Computed values

Q: What does RPA@PBEsol give for CoIr2Fe in P4/mmm, tetragonal (remark: doubtful: it includes the strain energy of another functional's geometry)?
A: The formation energy per atom is 0.01 eV atom⁻¹.

Task: estimate the N12 result for Y5P in R-3m, rhombohedral (remark: doubtful: it includes the strain energy of another functional's geometry).
Answer: formation energy per atom -0.45 eV atom⁻¹

Q: What does optB86b-vdW give for ordered TiSi0.5Ge0.5 in Pmc21, orthorhombic (1 + 1 superlattice) (remark: doubtful: it includes the strain energy of another functional's geometry)?
A: The formation energy per atom is -0.68 eV atom⁻¹.

Task: estimate the r2SCAN meta-GGA result for InNi4Y in F-43m, cubic.
Answer: formation energy per atom -0.38 eV atom⁻¹